First-principles data

[DFT (r2SCAN)] rhombohedral Mg3Ag4 [R-3]: nearest-neighbour bond length d(Mg–Ag) = 2.83 Å, minimum Ag–Ag interatomic distance = 2.85 Å
[r²SCAN+rVV10] triclinic C9H10ClF2NPd [P-1]: nearest-neighbour bond length d(H–C) = 1.08 Å, nearest-neighbour bond length d(C–F) = 1.35 Å, minimum C–C interatomic distance = 1.38 Å, nearest-neighbour bond length d(N–C) = 1.47 Å, nearest-neighbour bond length d(Pd–C) = 1.96 Å, nearest-neighbour bond length d(Pd–Cl) = 2.34 Å
[DFT (r2SCAN)] CaCo2In9 [P6/mmm]: nearest-neighbour bond length d(Co–In) = 2.51 Å, nearest-neighbour bond length d(Ca–In) = 3.75 Å
[r²SCAN+rVV10] monoclinic C6H4N2O [P2_1/c]: nearest-neighbour bond length d(C–H) = 1.08 Å, nearest-neighbour bond length d(C–N) = 1.16 Å, nearest-neighbour bond length d(O–N) = 1.28 Å, minimum C–C interatomic distance = 1.37 Å
[DFT (r2SCAN)] Mg6GaAl [P4/mmm]: nearest-neighbour bond length d(Mg–Al) = 3.06 Å, nearest-neighbour bond length d(Mg–Ga) = 3.06 Å, minimum Mg–Mg interatomic distance = 3.06 Å
[r²SCAN+U] monoclinic Mn9Fe4O24 [Cm]: nearest-neighbour bond length d(Mn–O) = 1.82 Å, nearest-neighbour bond length d(Fe–O) = 1.87 Å
[DFT (r2SCAN)] SrPu2H8 [C2/m]: minimum H–H interatomic distance = 2.12 Å, nearest-neighbour bond length d(Pu–H) = 2.23 Å, nearest-neighbour bond length d(Sr–H) = 2.38 Å
[r²SCAN+rVV10] monoclinic C14H14IMnO6 [P2_1]: nearest-neighbour bond length d(H–C) = 1.08 Å, nearest-neighbour bond length d(C–O) = 1.15 Å, minimum C–C interatomic distance = 1.41 Å, nearest-neighbour bond length d(Mn–C) = 1.77 Å, nearest-neighbour bond length d(C–I) = 2.08 Å
[r²SCAN+rVV10] PdRhTe4 [P2/m]: nearest-neighbour bond length d(Rh–Te) = 2.64 Å, nearest-neighbour bond length d(Pd–Te) = 2.68 Å
[DFT (r2SCAN)] tetragonal Rh2AuAl3 [P4/mmm]: nearest-neighbour bond length d(Rh–Al) = 2.57 Å, nearest-neighbour bond length d(Au–Al) = 2.76 Å
[DFT (r2SCAN)] Sc6SbAs2Te3 [C2/m]: nearest-neighbour bond length d(Sc–As) = 2.68 Å, nearest-neighbour bond length d(Sc–Sb) = 2.86 Å, nearest-neighbour bond length d(Sc–Te) = 2.92 Å
[DFT (r2SCAN)] monoclinic Gd6C2O3N [C2/m]: nearest-neighbour bond length d(Gd–C) = 2.47 Å, nearest-neighbour bond length d(Gd–N) = 2.47 Å, nearest-neighbour bond length d(Gd–O) = 2.52 Å
[r²SCAN+rVV10] rhombohedral Ba3La3MgSe8 [R-3m]: nearest-neighbour bond length d(Mg–Se) = 2.87 Å, nearest-neighbour bond length d(La–Se) = 3.02 Å, nearest-neighbour bond length d(Ba–Se) = 3.23 Å
[r²SCAN+U+rVV10] monoclinic CsYCoCl6 [C2]: nearest-neighbour bond length d(Co–Cl) = 2.46 Å, nearest-neighbour bond length d(Y–Cl) = 2.63 Å, nearest-neighbour bond length d(Cs–Cl) = 3.42 Å
[DFT (r2SCAN)] orthorhombic Ti5NbMn6 [Immm]: nearest-neighbour bond length d(Ti–Mn) = 2.58 Å, nearest-neighbour bond length d(Nb–Mn) = 2.61 Å
[DFT (r2SCAN)] orthorhombic K2SnF4 [Fdd2]: nearest-neighbour bond length d(Sn–F) = 2.10 Å, nearest-neighbour bond length d(K–F) = 2.59 Å
[DFT (r2SCAN)] monoclinic Ca4Rh2Zn3 [C2/m]: nearest-neighbour bond length d(Rh–Zn) = 2.52 Å, nearest-neighbour bond length d(Ca–Rh) = 2.79 Å
[DFT (r2SCAN)] orthorhombic Ca2LaIr [Pnma]: nearest-neighbour bond length d(La–Ir) = 2.67 Å, nearest-neighbour bond length d(Ca–Ir) = 3.02 Å
[r²SCAN+rVV10] triclinic (C4H6O6)(C4H4N2) [P1]: nearest-neighbour bond length d(H–O) = 0.98 Å, nearest-neighbour bond length d(C–H) = 1.08 Å, nearest-neighbour bond length d(C–O) = 1.21 Å, nearest-neighbour bond length d(C–N) = 1.33 Å
[DFT (r2SCAN)] rhombohedral Li2CrO4 (lithium chromate) [R-3]: nearest-neighbour bond length d(Cr–O) = 1.64 Å, nearest-neighbour bond length d(Li–O) = 1.93 Å
[DFT (r2SCAN)] rhombohedral K3(B12H12)Br [R-3m]: nearest-neighbour bond length d(B–H) = 1.19 Å, nearest-neighbour bond length d(K–H) = 2.88 Å, nearest-neighbour bond length d(H–Br) = 3.20 Å
[r²SCAN+U] Ag5CrCl8 [Cmmm]: nearest-neighbour bond length d(Cr–Cl) = 2.37 Å, nearest-neighbour bond length d(Ag–Cl) = 2.69 Å
[DFT (r2SCAN)] rhombohedral TlZn4Sb3O12 [R3]: nearest-neighbour bond length d(Sb–O) = 1.94 Å, nearest-neighbour bond length d(Zn–O) = 1.94 Å, nearest-neighbour bond length d(Tl–O) = 2.77 Å
[r²SCAN+U] triclinic RbFeSi3O8 [P-1]: nearest-neighbour bond length d(Si–O) = 1.60 Å, nearest-neighbour bond length d(Fe–O) = 1.86 Å, nearest-neighbour bond length d(Rb–O) = 2.91 Å